First-principles data

Formula	Space group	Functional	Density of states within about 0.2 eV of the Fermi energy [states/eV per atom]	Drude plasma energy ħω_p averaged over directions [eV]	Drude plasma frequency for light polarized in the basal plane [eV]	Drude plasma energy ħω_p along the c axis [eV]	Direction-averaged ρλ [10⁻¹⁶ Ω m²]	Product of resistivity and electron mean free path in the ab plane [10⁻¹⁶ Ω m²]
LaAlGe	P6/mmm	DFT-r2SCAN	0.320	3.101	3.229	2.827	28.87	28.43